First-principles data

According to Boltzmann equation in PBEsol, SrZnOTe (space group #186) (temperature: 300) has an average lattice thermal conductivity at 300 K from the Boltzmann transport equation (PBEsol) of 4.17 W/m-K, a PBEsol Boltzmann-transport lattice thermal conductivity κl along the lowest-κ direction at 300 K of 1.96 W/m-K, a ratio of κph in the most conductive direction to that in the least conductive (300 K, Boltzmann equation, PBEsol) of 2.69, a mean frequency-normalised phonon broadening at 300 K from Boltzmann transport with the PBEsol functional of 1.66 % and a relative contribution of phonon coherences to the lattice thermal conductivity at 300 K (BTE, PBEsol) of 1.63 %. According to Boltzmann equation in PBEsol, HgZnSeS (space group #160) (temperature: 300) has an average lattice thermal conductivity at 300 K from the Boltzmann transport equation (PBEsol) of 2.84 W/m-K, a PBEsol Boltzmann-transport lattice thermal conductivity κl along the lowest-κ direction at 300 K of 1.96 W/m-K, a ratio of κph in the most conductive direction to that in the least conductive (300 K, Boltzmann equation, PBEsol) of 1.67, a mean frequency-normalised phonon broadening at 300 K from Boltzmann transport with the PBEsol functional of 3.71 % and a relative contribution of phonon coherences to the lattice thermal conductivity at 300 K (BTE, PBEsol) of 2.74 %. At the Boltzmann equation in PBEsol level, Cd2ZnTe3 (space group #9) (temperature: 300) shows an average lattice thermal conductivity at 300 K from the Boltzmann transport equation (PBEsol) of 4.45 W/m-K, a PBEsol Boltzmann-transport lattice thermal conductivity κl along the lowest-κ direction at 300 K of 4.30 W/m-K, a ratio of κph in the most conductive direction to that in the least conductive (300 K, Boltzmann equation, PBEsol) of 1.10, a mean frequency-normalised phonon broadening at 300 K from Boltzmann transport with the PBEsol functional of 1.86 % and a relative contribution of phonon coherences to the lattice thermal conductivity at 300 K (BTE, PBEsol) of 2.70 %. At the Boltzmann equation in PBEsol level, Ca2NiTeO6 (space group P21/c) (temperature: 300) (remark: without scattering by spins) shows an average lattice thermal conductivity at 300 K from the Boltzmann transport equation (PBEsol) of 4.62 W/m-K, a PBEsol Boltzmann-transport lattice thermal conductivity κl along the lowest-κ direction at 300 K of 4.41 W/m-K and a ratio of κph in the most conductive direction to that in the least conductive (300 K, Boltzmann equation, PBEsol) of 1.15.